Within PET-OMat-S+D3(BJ) (machine-learned potential), ordered Al0.375Ga0.625P0.375As0.5Sb0.125 [Pm] is found to have a longitudinal sound velocity v_l (polycrystalline) of 5.315 km/s, a transverse acoustic velocity v_T in polycrystalline form of 3.019 km/s and a Debye temperature derived from elastic moduli of 353.8 K.
ordered BeZn1.5Cd0.5Te3 [P1] was studied in DFT-PBEsol, where its longitudinal sound velocity v_l (polycrystalline) equals 3.897 km/s, its transverse acoustic velocity v_T in polycrystalline form equals 2.142 km/s and its Debye temperature derived from elastic moduli equals 237.9 K.
Within DFT-PBEsol, Mo6AlSn [Pm-3] is found to have a longitudinal sound velocity v_l (polycrystalline) of 6.457 km/s, a transverse acoustic velocity v_T in polycrystalline form of 3.563 km/s and a Debye temperature derived from elastic moduli of 472.9 K.
RbKNaSb [F-43m] was studied in MACE-MPA-0 (machine-learned potential), where its longitudinal sound velocity v_l (polycrystalline) equals 2.459 km/s, its transverse acoustic velocity v_T in polycrystalline form equals 1.237 km/s and its Debye temperature derived from elastic moduli equals 126.8 K.
ordered RbAuSe0.25S0.75 [Imm2] was studied in DFT-PBEsol, where its longitudinal sound velocity v_l (polycrystalline) equals 1.995 km/s, its transverse acoustic velocity v_T in polycrystalline form equals 1.072 km/s and its Debye temperature derived from elastic moduli equals 114.7 K.
Within DFT-PBEsol, Mg2InSc3Cu6 [Immm] is found to have a longitudinal sound velocity v_l (polycrystalline) of 5.083 km/s, a transverse acoustic velocity v_T in polycrystalline form of 2.716 km/s and a Debye temperature derived from elastic moduli of 360.7 K.
Within DFT-PBEsol, CaMgAl [Imma] is found to have a longitudinal sound velocity v_l (polycrystalline) of 6.258 km/s, a transverse acoustic velocity v_T in polycrystalline form of 3.774 km/s and a Debye temperature derived from elastic moduli of 431.7 K.
half-Heusler LaPtBi [F-43m] was studied in PET-OMAD-S (machine-learned potential), where its longitudinal sound velocity v_l (polycrystalline) equals 3.239 km/s, its transverse acoustic velocity v_T in polycrystalline form equals 1.649 km/s and its Debye temperature derived from elastic moduli equals 183.1 K.